Task: estimate the DFT (PBE) result for the HfPtSi$_2$(010) surface [Pmc2$_1$] (20.4 Å thick layer).
Answer: vacuum work function 3.4 eV

Task: estimate the DFT (PBE) result for the FeBC(10$\bar{1}$0) surface [P6$_3$mc] (9.4 Å thick layer) (remark: doubtful: the cells may differ in a second way, such as a distortion that only some of them made, so their differences needn't come from the stated change).
Answer: vacuum work function 4.2 eV

Task: estimate the WC result for the (11-20) surface of TiNb3C2N2 [P-6m2] (7.6 Å film).
Answer: vacuum work function 3.6 eV

Task: estimate the DFT (r2SCAN) result for the Ta$_2$V$_3$CN$_4$(110) surface [I4/mmm] (8.4 Å thick layer).
Answer: vacuum work function 3.3 eV

Task: estimate the DFT (PBE) result for the Ag$_2$F(10$\bar{1}$0) surface [P$\bar{3}$m1] (7.5 Å thick layer).
Answer: vacuum work function 4.8 eV

Q: What does DFT (r2SCAN) give for the Lu$_2$AlGaB$_8$(010) surface [Amm2] (4.6 Å thick layer)?
A: The vacuum work function is 4.1 eV.

Task: estimate the DFT (LDA) result for the C54-TiSi$_2$(010) surface (8.2 Å thick layer).
Answer: vacuum work function 4.6 eV
Measurements on TiSi2 (Fddd) find a work function of 3.95 eV.

Q: What does DFT (PBEsol) give for the (111) surface of L12 FePd3 [Pm-3m] (4.4 Å film)?
A: The vacuum work function is 5.1 eV.

Q: What does r2SCAN+D3(BJ) give for a sheet of SbGaSe2Te [R3m] (3 layers) (remark: doubtful)?
A: The vacuum work function is 4.2 eV.

Task: estimate the PBE+D3(BJ) result for a two-dimensional structure of HfSeTe [P3m1] (N = 5 layers).
Answer: vacuum work function 4.9 eV

Task: estimate the DFT (r2SCAN) result for the (100) surface of D022-TiGa3 [I4/mmm] (5.7 Å film).
Answer: vacuum work function 4.4 eV

Task: estimate the PW91 result for a (10$\bar{1}$0) slab of AuCuSn$_2$ (film thickness ~8 Å).
Answer: vacuum work function 4.3 eV